Simulation summary

We ran r2SCAN+rVV10//rev-vdW-DF2 on Cp adsorbed on Mo/N-terminated β-Mo2N(001) (remark: the same calculation in rev-vdW-DF2 missed its lab check) and found that its E_form using CH4 gas and H2 gas as references is 4.45 eV.
When the etch step CHF3(g) → CF2 (near the surface, with no covalent bond to it) + F (on 1 Hf) + H (on 1 O) (CHF3 breaking its C-F bond) on bare amorphous HfO2 (1.19 nm² cell) is calculated with transition-state theory on rev-vdW-DF2//r2SCAN+rVV10 (remark: not checked against measurements; one patch of a glass that a learned potential made), the log10 of the rate per vacant site in s⁻¹ for barrier crossing from the gas phase, 1 Torr and 250 °C is 4.5, the log10 of the rate per vacant site in s⁻¹ for barrier crossing from the gas phase, 1 Torr and 600 °C is 3.7, the log10 of the rate coefficient in s⁻¹ for crossing the activation barrier from the adsorbed state, 25 °C is 6.5, the log10 of the rate coefficient in s⁻¹ for crossing the activation barrier from the adsorbed state, 250 °C is 9.2 and the log10 of the rate coefficient in s⁻¹ for crossing the activation barrier from the adsorbed state, 600 °C is 10.7.
When formation of cyclo[C(CH2CH3)CH2CH2CH2CH2]* and H* from cyclo[CH(CH2CH3)CH2CH2CH2CH2]* on the NiAl(110) facet with Al/Ni termination is calculated with r2SCAN+rVV10//rev-vdW-DF2 (remark: the same calculation in rev-vdW-DF2 missed its lab check; the barrier may be too low, as DFT didn't follow the whole path), the activation energy (E_a) relative to the adsorbed reactant state is 1.44 eV and the E_a,app (from the gas-phase reactant) is 0.86 eV.
We ran PBEsol (partly with r2SCAN force constants) + T-matrix and Boltzmann transport on a substitutional Mo impurity at the Ga site (Mo(Ga)) in α-Ga2O3 (+3 charge state, 1 × 10²⁰ defects per cm³, excluding scattering by free carriers, isotropic average) (remark: the same calculation in r2SCAN missed its lab check on dopants that give free carriers; the change in the bonds probably reaches beyond the atoms calculated) and found that its LTC at 300 K with the defect modelled solely by its mass difference ΔM is 15.1 W m⁻¹ K⁻¹.
We ran rev-vdW-DF2//r2SCAN+rVV10 on the reaction Zr(NMe2)4 → Zr(NMe2)3* + NMe2* (with further changes of bonds; Zr(NMe2)4 = tetrakis(dimethylamido)zirconium) on hydroxylated monoclinic ZrO2(-111), with 4.5 bridging OH per nm² (1.33 nm² cell) (remark: r2SCAN+rVV10 missed its lab check on barriers; a lower path may exist; includes a rearrangement of the surface) and found that its transition-state energy relative to the adsorbed state is 1.39 eV.
We ran r2SCAN+rVV10 on rescaled r2SCAN geometries on the bound F–vacancy pair, with the vacancy on the Si site, in Mo3Si (Pm-3n, no. 223) (F coordinated by 5 Mo, vacancy formation energy included, F from HF releasing H2, removed Si referenced to elemental Si) (remark: not checked against measurements) and found that its heat of solution without zero-point correction is 5.35 eV and its impurity solution energy after r2SCAN zero-point correction is 5.29 eV.
When the gas-phase reaction SiMe(OMe)3 + HF → SiMeF(OMe)2 + MeOH is calculated with ωB97M-V//PBE0-D3(BJ) (remark: not checked against measurements), the ΔH_298K for the reaction is -42.7 kJ/mol, the reaction Gibbs energy, Δ_rG, at T = 298 K and p = 1 bar is -49 kJ/mol, the reaction Gibbs energy, Δ_rG, at T = 500 K and p = 1 bar is -55 kJ/mol and the reaction Gibbs energy, Δ_rG, at T = 700 K and p = 1 bar is -60 kJ/mol.
We ran harmonic transition-state theory on rev-vdW-DF2 on the reaction IrO(MeCp)* → IrO* + (MeCp)* on Ir(211) (remark: this method missed its lab check on barriers) and found that its log10 of the forward rate coefficient in s⁻¹ at 200 °C is 11.2, its log10 of the forward rate coefficient in s⁻¹ at 300 °C is 11.5, its log10 of the forward rate coefficient in s⁻¹ at 400 °C is 11.7 and its 300 °C reverse rate constant per site at unit coverages, log10(k/s⁻¹) is 2.2.
When the Σ7 (321)[-111] symmetric tilt grain boundary in rock-salt TiC is calculated with r2SCAN + Landauer transport (remark: this method missed its lab check on pure metals' clean boundaries), the specific resistance is 18.7 fΩ m², the average probability of electron reflection is 85.9 % and the Landauer G/A is 0.04593 ×10¹⁵ S/m².
We ran RPBE on one Co ad-atom on Co(0001), θ_S = 1/4 (remark: the added element's arrangement is assumed) and found that its nearest-neighbor Co distance at the saddle point of the minimum-barrier hop is 2.27 Å, its transition-state height above the clean surface's topmost atom, for the lowest-barrier hop is 0.23 Å, its Bader charge at the transition state of the lowest-barrier hop is 0.45 e and its absolute Hirshfeld spin moment of the adatom at the saddle point of the easiest hop is 2.09 Bohr magnetons.
We ran DFT-PBEsol on indium as a solute on the (110) face of Mo (Im-3m, no. 229) (surface: vicinal (5 4 -1) (no reconstruction), step-edge direction: [1-11], terrace width: 11.5 Å, coverage: 1 In per 8.1 Å of step, In site: terrace adatom) (remark: converged only to about 0.04 eV) and found that its work function change relative to the clean surface is -0.17 eV.
We ran HSE06 on r2SCAN+rVV10 geometries on orthorhombic antipolar HfO2 (space group No. 61, Pbca) containing barium on 3.12% of its cation sites and charge-balancing oxygen vacancies on 1.56% of its O sites (coherent with the (111) plane of the polar phase at +1% biaxial strain, in its own most stable orientation, one SQS supercell (Hf31BaO63)) (remark: not checked against measurements) and found that its relative energy with respect to the ferroelectric Pca2_1 film is -11.6 meV per formula unit.
We ran LAK on r2SCAN geometries on an O atom (bonded to 1 Ga and 2 Zn; 3.36 Å from the defect) at interstitial H (charge -1; as a hydroxyl; nearest metals Ga at 2.5 Å, Zn at 2.7 Å, In at 3.0 Å, In at 3.2 Å and Zn at 3.6 Å) in amorphous InGaZnO4 (remark: such values missed their lab check; a learned potential made the glass; metals trap two of the electrons, and in HSE06 such forms are almost never as stable as charge +1; includes a lasting rearrangement of the glass) and found that its ¹⁷O quadrupolar coupling constant C_Q is -2.77 MHz.
When the elementary step Al(CH3)BrCl* + * → Al(CH3)Br* + Cl* on Al3Ti(110) with Al termination is calculated with optB88-vdW//rev-vdW-DF2 (remark: the same calculation in rev-vdW-DF2 missed its lab check), the activation energy (E_a) relative to the adsorbed reactant state is 0.22 eV and the E_a,app (from the gas-phase reactant) is -1.58 eV.
When a supported Al cluster of 3 atoms on α-SiO2(101) (cristobalite) with 4.9 single SiOH/nm² (minimum-energy piled-up or vertical arrangement) is calculated with r2SCAN+rVV10, the minimum Al–Al distance within the cluster is 2.42 Å, the distance to the nearest surface O atom is 1.94 Å, the net spin magnetization of the cluster by Hirshfeld partitioning is 0.8 Bohr magnetons and the E_adh, frozen free-cluster reference (positive = bound) is 1.10 eV.
We ran DFT-r2SCAN on an O interstitial defect adjacent to a substitutional Al impurity at the Si site (O(i)–Al(Si)) in beta-N4Si3 (lowest formation energy configuration for each q) (remark: not checked against measurements) and found that its ΔV_rel (q = +1, E_F = E_V) is 7.1 Å3 and its relaxation volume at charge +1, Fermi level at the bottom of the conduction band is 9.4 Å3.